Simulation summary

EtNH2 adsorbed on fluorinated monoclinic HfO2(-111), with 18.3 F per nm², coverage 0.76 × 10¹⁴ cm⁻², molecular state / RPBE-D3//r2SCAN+rVV10 (remark: not checked against measurements; the surface is metastable, as it has a lower form; a bond of the surface opens) / ΔE_ads (negative means binding): -1.36 eV
pristine NiAl (110) facet, surface Ni atom (bonded to 6 Al and 4 Ni, and to B of the adsorbate; 0.2 Å below the adsorbate-free surface's top heavy atom) beside intact adsorbed BH3, at a coverage of 1.08/nm² / RPBE ΔSCF on r2SCAN+rVV10 geometries (remark: its lab check passed, but had no case like this) / Ni 2p3/2 binding energy (referenced to the Fermi level, calibrated to one measured line): 852.77 eV / ΔE_B(Ni 2p3/2) relative to the substrate line: -0.10 eV